Calculated properties

1. SnSiC$_2$ in P6$_3$mc, (11$\bar{2}$0) facet, film 8.4 angstroms in thickness: MACE-MPA-0 (machine-learned potential) surface energy 1.22 J/m2